Simulation summary

| formula | space group | theory | remark | maximum zone-center phonon frequency (no LO-TO splitting) [1/cm] |
|---|---|---|---|---|
| Ga₂Au₂Pt₃ | R-3m, rhombohedral | DFT (PBEsol) | without LO-TO splitting | 218 |
| PtPd₅ | P-62m, hexagonal | DFT (PBEsol) | without LO-TO splitting | 220 |
| BiIn₂IrO₈ | Cmmm, orthorhombic | SevenNet-l3i5 (machine-learned potential) | without LO-TO splitting | 715 |
| CuNi₂Au₄Co | P4mm, tetragonal | EAM (force field) | without LO-TO splitting | 209 |
| W5VN6 | P3m1 | DFT (PBEsol) | without LO-TO splitting | 747 |
| Ag₂VTa₅ | P-4m2, tetragonal | MACE-MPA-0 (machine-learned potential) | without LO-TO splitting | 121 |
| Cd₃BeSe₂Te₂ | Pmm2, orthorhombic | PET-MAD-S 1.6 (machine-learned potential) | without LO-TO splitting | 439 |
| PbZnCu₂Te₄ | Aem2, orthorhombic | MACE-MPA-0 (machine-learned potential) | without LO-TO splitting | 170 |
| C₆H₁₅Cl₃CuN₂O | Pna2₁, orthorhombic | r²SCAN+D3(BJ) | without LO-TO splitting | 3421 |
| Nb3WTi2C6 | P-3m1 | DFT (PBEsol) | without LO-TO splitting | 687 |
| RhCuAl2 | P4/mmm | r2SCAN meta-GGA | without LO-TO splitting | 375 |
| SrCaPd2Cd4Si2 | C2 | PET-OMAD-S (machine-learned potential) | without LO-TO splitting | 303 |
| Cu₂Mo | I4/mmm, tetragonal | DFT (PBEsol) | without LO-TO splitting | 235 |
| Li₄CaSb₂ | R-3m, rhombohedral | SevenNet-0 (machine-learned potential) | without LO-TO splitting | 345 |
| ordered Hg₀.₅Zn₀.₅Se₀.₅Te₀.₅ | P-4m2, tetragonal | PET-OMat-S (machine-learned potential) | without LO-TO splitting | 187 |
| CaSbTe2F | P4/nmm | PET-MAD-S 1.6+D3(BJ) (machine-learned potential) | without LO-TO splitting | 291 |
| PdCuIr₁₀ | P-6m2, hexagonal | MACE-MPA-0 (machine-learned potential) | without LO-TO splitting | 209 |
| TiY₂CaP₄ | P2/m, monoclinic | MACE-MPA-0 (machine-learned potential) | without LO-TO splitting | 334 |
| GaSbAl4N2P4 | Cm | PET-OMAD-S (machine-learned potential) | without LO-TO splitting | 715 |
| MnPd2Ni | P4/mmm | PET-OMat-S (machine-learned potential) | not the ground state; without LO-TO splitting | 227 |
| Pb2LaTaO6 | R-3 | DFT (PBEsol) | without LO-TO splitting | 753 |
| FeCoV | P4/nmm, tetragonal | MACE-MPA-0 (machine-learned potential) | without LO-TO splitting | 234 |
| PdPt6 | R-3m | PET-OMat-S (machine-learned potential) | without LO-TO splitting | 167 |
| Y2Nb3FeGe4 | C222 | PET-OMat-S (machine-learned potential) | without LO-TO splitting | 281 |